Computed values

- BaSrSeTe (R3m), (11-20) surface, 11.6 Å film: PBEsol+D3(BJ) electron affinity χ 2.55 eV
- HgBa2AsSb (100) (P21/m), thickness t = 15.3 Å: HSE06 electron affinity χ 2.40 eV
- Hg2Cd2STe3 (11-20) (R3m), thickness t = 6.7 Å: HSEsol electron affinity χ 4.07 eV
- AlIn2As3 (110) (C2221), thickness t = 16.9 Å: rMS-RPBEl electron affinity χ 3.60 eV
- BaCaCdAsBi (110) (Cmc21), thickness t = 8.9 Å: r2SCAN electron affinity χ 2.46 eV
- HfTe, (11-20)-cut slab, thickness t ≈ 7 Å: HSE06 (remark: doubtful: this k-mesh is coarse for a metal) electron affinity χ 3.44 eV
- ZnCdMgTe3 (010) (Imm2), thickness t = 11.2 Å: r2SCAN+rVV10 electron affinity χ 3.44 eV
- alpha-cristobalite SiO2 (P41212), (001) surface, 12.3 Å film: HSE06 electron affinity χ 3.73 eV; vs observed: SiO2 (phase not stated): electron affinity = 0.9 eV
- CaOCl (C2/m), atomically thin sheet, 3 ML: r2SCAN+D3(BJ) electron affinity χ 4.20 eV
- AlCl3 (R-3), atomically thin sheet, 4 ML: HSE06+D3 electron affinity χ 1.90 eV
- CaSb2F12, neutral fluorine vacancy (V_F) (site 5 of 6) in a sheet, 30-site supercell: PBEsol (remark: doubtful) electron affinity χ 6.96 eV
- AuAgRb2H6 (100) (I4/mmm), thickness t = 5.8 Å: LDA electron affinity χ 2.06 eV